Q: What does harmonic transition-state theory on RPBE//rev-vdW-DF2 give for the reaction Ir(Me-amd)(CO)2* → Ir(Me-amd)(CO)* + CO* on Ir(111) (Me-amd: N,N'-dimethylacetamidinate)?
A: The log10 of the forward rate constant in s⁻¹ (200 °C) is 0.9, the log10 of the forward rate constant in s⁻¹ (300 °C) is 2.3, the log10 of the forward rate constant in s⁻¹ (400 °C) is 3.4, the log10 of the backward rate constant in s⁻¹ (300 °C, per site at unit coverages) is 5.5 and the log10 of the reaction probability per collision from the gas (300 °C) is -4.1.

Q: What does r2SCAN+rVV10 give for the etch step (*O)3Si(CF3) + HF(g) + H2O(g) → (*O)2SiF(CF3) + *OH + H2O(g) (HF breaking the Si-O back bond, with H2O as the proton's relay) on hydroxylated (101) face of α-cristobalite (SiO<sub>2</sub>) bearing 4.9 Q³ silanols per nm² (1.63 nm² surface cell)?
A: The zero-point correction to the co-adsorption energy of both molecules before reaction is 0.18 eV and the zero-point correction to the reaction energy (from the separated reactants to the separated products) is 0.10 eV.

Task: estimate the r²SCAN result for the nitrogen-silicon pair (N<sub>Ge</sub>–Si<sub>Ge</sub>) in alpha-germanium (trigonal C_3v center with net charge +1, cell parameters taken from experiment).
Answer: bond length N-Si (at the defect, 64-site cell, one k-point) 1.912 Å and net spin moment 0 μB

Q: What does binary-encounter-Bethe (BEB) theory on Hartree-Fock orbitals with an ωB97M-V threshold give for gaseous Al(SiMe3)Cl2 (name: dichloro(trimethylsilyl)aluminium) (remark: not checked against measurements)?
A: The total electron-impact ionization cross section at 10 eV is 0.119 Å², the total electron-impact ionization cross section at 12 eV is 0.533 Å², the total electron-impact ionization cross section at 15 eV is 2.51 Å², the total electron-impact ionization cross section at 20 eV is 7.65 Å², the total electron-impact ionization cross section at 30 eV is 14.5 Å² and the total electron-impact ionization cross section at 50 eV is 19.8 Å².

Q: What does r²SCAN give for a Zn atom (bonded to 5 O; 2.54 Å from the defect) at interstitial H (charge -1; as a hydroxyl; nearest metals Zn at 2.4 Å, Zn at 2.5 Å, Zn at 2.5 Å, Zn at 2.5 Å and Zn at 2.6 Å) in amorphous In-Zn-O with In:Zn = 1:5 (remark: not checked against measurements; a learned potential made the glass; it may ionize in a larger cell; metals trap two of the electrons, and in HSE06 such forms are almost never as stable as charge +1; without the cell's charged background, about 0.2 eV higher per unit of positive charge; with the core hole its sign may differ)?
A: The initial-state Zn 1s binding-energy shift (relative to its element's mean in the defect-free film) is -0.02 eV and the initial-state Zn 1s binding-energy shift (relative to the same atom without the defect) is -0.16 eV.

Task: estimate the optB88-vdW//rev-vdW-DF2 result for the reaction Mo(CH3C(CH2)(CH3)N)((CH3)3CN)(N(CH3)2)2* → Mo((CH3)3CN)(N(CH3)2)2* + CH3C(CH2)(CH3)N* on Si-terminated Mo3Si(110) (remark: this method puts whole depositions too far uphill).
Answer: reaction energy (each species adsorbed separately) -0.29 eV

Q: What does binary-encounter-Bethe (BEB) theory on Hartree-Fock orbitals with an ωB97M-V threshold give for gaseous IrCl3(NH2) (name: amidotrichloroiridium) (remark: not checked against measurements; Hartree-Fock's electronic state may differ from DFT's)?
A: The peak total electron-impact ionization cross section is 16.2 Å² and the electron energy at the peak of the ionization cross section is 75 eV.

Q: What does r²SCAN give for an O atom (bonded to 4 Zn; 2.94 Å from the defect) at an O vacancy holding one H (charge +1; as H on metal; the missing O was bonded to 4 Zn; nearest metals Zn at 1.7 Å, Zn at 2.1 Å, Zn at 2.7 Å, Zn at 2.7 Å and Ga at 3.2 Å) in amorphous Ga-Zn-O with Ga:Zn = 1:5 (remark: such values missed their lab check; a learned potential made the glass)?
A: The quadrupole coupling C_Q of ¹⁷O is 2.00 MHz and the field-gradient asymmetry η is 0.85.

Q: What does LAK on r2SCAN+rVV10 geometries give for hexagonal MoSe<sub>2</sub> (2H, P63/mmc) with 12.5% V occupancy of the Mo site (2.0×10²¹ V atoms/cm³) (bulk layered material, ordered neutral dopants, lattice constants fixed at pristine r2SCAN+rVV10 values, SOC neglected) (remark: the same calculation in HSE06 missed its lab check; the sampled k-points may miss some valleys)?
A: The optical effective mass of the holes is 1.09 m_e and the unscreened plasma energy is 1.60 eV.

Q: What does HSE06 give for the boron-vacancy pair (B<sub>Si</sub>–V<sub>Si</sub>) in silicon-I (charge 0, spin 1/2, about Cs symmetry, nucleus: Si with 4 Si at 2.34 to 2.38 Å, 5.94 Å from the atom with the most spin, mean of 2 alike)?
A: The net spin on the atom (in its Voronoi cell) is 0.025 electrons, the net s spin on the atom (in its PAW sphere) is 0.002 electrons and the net p spin on the atom (in its PAW sphere) is 0.010 electrons.

Task: estimate the r2SCAN molecular dynamics result for the C recoil in silicon carbide in F-43m, #216 (primary knock-on atom with 4 bonds to silicon, 0 K simulation cell of 184 atoms, launched roughly 3° off [-1-1-1] and 3° from head-on toward a bonded neighbor, launch line passing 0.1 Å from the silicon atom 1.9 Å ahead) (remark: not checked against measurements).
Answer: threshold displacement energy (for any lasting damage) 44.8 eV and threshold displacement energy (for a Frenkel pair, not necessarily of the struck atom) 44.8 eV

Task: estimate the HSE06 result for boron interstitial migration in periclase (magnesium oxide) (path: the lowest for long-range travel, charge +3) (remark: not checked against measurements).
Answer: migration barrier 2.63 eV, migration volume (positive if pressure raises the barrier) 5.9 Å³, slope of the migration barrier with tensile biaxial strain in the (001) plane (minimum over orientations) -293 meV/%, slope of the migration barrier with tensile biaxial strain in the (001) plane (maximum over orientations) 21 meV/%, slope of the migration barrier with tensile strain under uniaxial stress along [110] (minimum over orientations) -223 meV/% and slope of the migration barrier with tensile strain under uniaxial stress along [110] (maximum over orientations) 14 meV/%